First-principles data

Bi₂Ca₂Sr (P3̄m1, #164) by r2SCAN+rVV10 and r2SCAN → electron Frohlich coupling 1.08, electron polaron binding 20 meV, electron polaron mass 0.72 m_e, hole Frohlich coupling 1.05, hole polaron binding 19 meV, hole polaron mass 0.51 m_e